Calculated properties

With r²SCAN, we obtain for SnGe5SSe5 [No. 6] a length of lattice vector a of 6.824 Å, a lattice constant b of 3.934 Å, a density of 5.232 g/cm^3, an average nearest-neighbor distance ⟨dNN⟩ of 2.611 Å and an average bond length from Sn to its 6 closest atoms of 2.998 Å.
Calculations on Ti on the Si site (site 1 of 2) in 4H-silicon carbide [No. 186] (6.25% Ti) with HSE06 yield a length of lattice vector a of 3.091 Å, a c-axis lattice parameter of 10.10 Å, a mean distance between the dopant and its 4 nearest neighbours of 1.989 Å and a relative change in mean atomic volume of 1.623 %.
With r²SCAN, we obtain for ordered Sn0.6Ge0.3Si0.1 [No. 8] a length of lattice vector a of 7.592 Å, a lattice constant b of 4.383 Å and a c-axis lattice parameter of 18.16 Å.
Calculations on ordered In0.75Ga0.25Sb [No. 42] with r²SCAN yield a length of lattice vector a of 9.126 Å, a lattice constant b of 9.132 Å, a c-axis lattice parameter of 12.87 Å, a density of 5.580 g/cm^3, an average nearest-neighbor distance ⟨dNN⟩ of 2.734 Å and an average bond length from Ga to its 4 closest atoms of 2.674 Å.
With r²SCAN, we obtain for Cl substituting for S in Ti3S [Cmcm] (1 in 6) a length of lattice vector a of 3.338 Å, a lattice constant b of 9.338 Å, a c-axis lattice parameter of 7.715 Å, a mean distance between the dopant and its 9 nearest neighbours of 2.565 Å and a relative change in mean atomic volume of 0.182 %.
Calculations on Hf on the Ta site in Ba2CoTaO6 [No. 225] (1 in 4) with PBEsol yield a length of lattice vector a of 7.908 Å, a mean distance between the dopant and its 6 nearest neighbours of 2.063 Å and a relative change in mean atomic volume of 0.575 %.
Calculations on LaTl5Te4 [C2/m] with HSE06 yield a length of lattice vector a of 20.98 Å, a lattice constant b of 4.690 Å, a c-axis lattice parameter of 8.229 Å, a density of 7.149 g/cm^3, an average nearest-neighbor distance ⟨dNN⟩ of 3.234 Å and a β (conventional cell) of 106.5 °.
With r²SCAN, we obtain for Fe on the In site (6-fold site) in Pt2In3 [No. 164] (11.1% Fe) a length of lattice vector a of 4.514 Å, a c-axis lattice parameter of 5.565 Å, a mean distance between the dopant and its 6 nearest neighbours of 2.680 Å and a relative change in mean atomic volume of -2.361 %.
With r²SCAN, we obtain for ordered Hf0.25Zr0.75Bi [No. 59] a length of lattice vector a of 5.596 Å, a lattice constant b of 11.19 Å and a c-axis lattice parameter of 6.609 Å.
With r²SCAN, we obtain for Hf5Ru4Ni [No. 123] a length of lattice vector a of 3.223 Å, a c-axis lattice parameter of 16.02 Å, a density of 13.52 g/cm^3, an average nearest-neighbor distance ⟨dNN⟩ of 2.781 Å and a shortest interatomic distance of 2.753 Å.
With HSE06, we obtain for Se on the I site in Li3ClI2 [No. 44] (1 in 10) a length of lattice vector a of 4.177 Å, a lattice constant b of 12.96 Å, a c-axis lattice parameter of 6.153 Å, a mean distance between the dopant and its 4 nearest neighbours of 2.606 Å and a relative change in mean atomic volume of -1.925 %.
With r²SCAN, we obtain for α-MoB2 [P6/mmm] a length of lattice vector a of 3.020 Å and a c-axis lattice parameter of 3.317 Å. In experiments on it, a = 3.026, c = 3.12 Å (C32, 75 at% B).
With r²SCAN, we obtain for Lu on the Sc site in Sc2SnAs [No. 166] (1 in 14) a length of lattice vector a of 3.795 Å, a c-axis lattice parameter of 22.03 Å, a mean distance between the dopant and its 3 nearest neighbours of 2.794 Å and a relative change in mean atomic volume of 0.742 %.
With PBEsol, we obtain for RbEuS2 [R-3m] a length of lattice vector a of 4.129 Å and a c-axis lattice parameter of 22.55 Å. Experiment gives it a = 4.119, c = 22.84 Å (α-NaFeO2 type, X-ray diffraction).
With r²SCAN, we obtain for SnHgS2 [P-3m1] a length of lattice vector a of 3.657 Å, a c-axis lattice parameter of 9.226 Å, a density of 5.957 g/cm^3, an average nearest-neighbor distance ⟨dNN⟩ of 2.845 Å and a shortest interatomic distance of 2.574 Å.
Calculations on Fe on the Ni site in Y2IrNi [No. 123] (1 in 8) with PBEsol yield a length of lattice vector a of 4.761 Å, a c-axis lattice parameter of 3.358 Å, a mean distance between the dopant and its 8 nearest neighbours of 2.903 Å and a relative change in mean atomic volume of -0.113 %.
With r²SCAN, we obtain for Cs2BaI4 [C2/m] a length of lattice vector a of 15.37 Å, a lattice constant b of 5.151 Å and a c-axis lattice parameter of 10.52 Å.
Calculations on Zn substituting for Hg (site 2 of 2) in Hg2SiTe4 [I-4] (1 in 10) with r²SCAN yield a length of lattice vector a of 6.129 Å, a c-axis lattice parameter of 12.18 Å, a mean distance between the dopant and its 4 nearest neighbours of 2.677 Å and a relative change in mean atomic volume of -1.053 %.
Calculations on Sn on the In site in Nb3In [No. 123] (1 in 8) with r²SCAN yield a length of lattice vector a of 3.443 Å, a c-axis lattice parameter of 6.357 Å, a mean distance between the dopant and its 14 nearest neighbours of 3.140 Å and a relative change in mean atomic volume of -0.057 %.
Calculations on Pt on the Al site (site 2 of 2) in D022 titanium trialuminide (1 in 27) with r²SCAN yield a length of lattice vector a of 3.828 Å, a c-axis lattice parameter of 8.528 Å, a mean distance between the dopant and its 12 nearest neighbours of 2.778 Å and a relative change in mean atomic volume of -0.188 %.
With PBEsol, we obtain for RuCoNi2 [P-6m2] a length of lattice vector a of 2.547 Å and a c-axis lattice parameter of 8.074 Å.
Calculations on KNaPdS2 [No. 36] with HSE06 yield a length of lattice vector a of 3.600 Å, a lattice constant b of 11.17 Å, a c-axis lattice parameter of 11.19 Å, a density of 3.433 g/cm^3, an average nearest-neighbor distance ⟨dNN⟩ of 2.628 Å and a shortest interatomic distance of 2.363 Å.
With HSE06, we obtain for Ag on the Cu site in alpha-copper gallium oxide (14.3% Ag) a length of lattice vector a of 2.987 Å, a c-axis lattice parameter of 17.38 Å, a mean distance between the dopant and its 2 nearest neighbours of 2.040 Å and a relative change in mean atomic volume of 1.350 %.
Calculations on Sc on the Y site (6-fold site) in Y3CuO6 [No. 2] (1 in 9) with PBEsol yield a length of lattice vector a of 3.496 Å, a lattice constant b of 5.331 Å, a c-axis lattice parameter of 6.827 Å, a mean distance between the dopant and its 6 nearest neighbours of 2.131 Å and a relative change in mean atomic volume of -1.527 %.